{"compound": "MoVS₃Se", "space_group": "P3m1", "method": "PBE+D3(BJ)", "atomic volume [Å3/atom]": 17.4}
{"compound": "InGa5As6", "space_group": "P3m1", "system": "-3% uniaxial strain along [0001], other dimensions held", "method": "PBEsol", "remark": "without LO-TO splitting", "top zone-centre optical mode [cm^-1]": 280}